Simulation summary

the aqueous conversion of [Cu(CH3O3S)(H2O)5]⁺ (octahedral, doublet, ligand bound by 1 sulfuryl O) to [Cu(CH3O3S)(H2O)4]⁺ (square pyramidal, doublet, ligand bound by 1 sulfuryl O), balanced by liquid water; ligand, in any protonation state: methanesulfonate
functional: r2SCAN-D4/SMD//B3LYP-D4 with no outer waters
remark: not checked against measurements
standard Gibbs energy change at 25 °C: 2.6 kJ/mol

gas-phase dissociative electron attachment e⁻ + SiH(NHtBu) → SiH + NHtBu⁻
functional: CCSD(T)//ωB97X-D3(BJ)
remark: not checked against measurements
thermochemical threshold energy at 0 K: 3.53 eV